Compound	Space group	Functional	Result	observed
barium oxide (BaO)	P6$_3$/mmc, no. 194	r²SCAN+rVV10	m$_e$* 0.42 m_0	BaO (phase not stated): electron mass = 0.86 m_e (500 to 700 K, polaron, Hall mobility)
Pt$_2$InBi$_2$ intermetallic	P2$_1$/m, no. 11	r²SCAN	electric field gradient V$_{zz}$ at In 13.1 ×10²¹ V/m²; EFG asymmetry (In) 0.16; In NQCC (absolute value) 244 MHz; position of the highest-frequency peak in the indium NQR spectrum 40.6 MHz	-
thallium calcium yttrium chloride TlCaYCl$_6$	P$\bar{3}$1c, no. 163	r²SCAN+rVV10	Tl 6s electron count per atom (filled states) 2.0; centroid of the occupied Tl 6s PDOS (E$_{VBM}$ = 0) -2.71 eV; Tl 6p electron count per atom (filled states) 0.7; Y 4d electron count per atom (filled states) 1.6; Cl 3p electron count per atom (filled states) 5.5; centroid of the occupied Cl 3p PDOS (E$_{VBM}$ = 0) -1.94 eV	-
Zr$_3$SbN	Cmcm, no. 63	r²SCAN	N NQCC (absolute value) 0.732 MHz; position of the highest-frequency peak in the nitrogen NQR spectrum 0.691 MHz	-
HfPd$_6$Cu intermetallic	P4/mmm, no. 123	r²SCAN	V/N 15.0 Å³/atom	-
FeAlH3	Cmcm	r²SCAN+rVV10	hole mass parallel to the c-axis 0.16 m_0; hole effective mass along [100] 0.95 m_0; effective mass of holes in the b direction 15 m_0	-
copper mercury iodide Cu$_2$HgI$_5$	P1, no. 1	r²SCAN+U+rVV10	V/N 34.1 Å³/atom	-
Ba3ZrV2O9	C2	r²SCAN+U	electron effective mass along b 0.94 m_0; effective mass m$_n$* for electrons 20° away from [101] 1.4 m_0	-
NbPt$_{12}$Ga$_3$ intermetallic	P4/mmm, no. 123	r²SCAN	average net Bader charge per Nb atom 1.77 e; average net Bader charge per Pt atom -0.39 e; average net Bader charge per Ga atom 0.97 e	-
platinum vanadium telluride PtV$_2$Te$_6$	C2/m, no. 12	r²SCAN+rVV10	absolute local spin moment on V including SOC 1.81 μB	-
Ta2Cr3Ge	R-3m	r²SCAN	mean atoms-in-molecules (AIM) basin volume for Ta 15.5 Å^3; mean atoms-in-molecules (AIM) basin volume for Cr 12.2 Å^3; mean atoms-in-molecules (AIM) basin volume for Ge 15.9 Å^3	-
GaBiGeO$_5$	C2/c, no. 15	r²SCAN	effective mass of holes in the b direction 1.1 m_0; m* of holes at 20° from the normal to (100) 1.2 m_0; effective mass of holes at 20° to the c-axis 8.3 m_0	-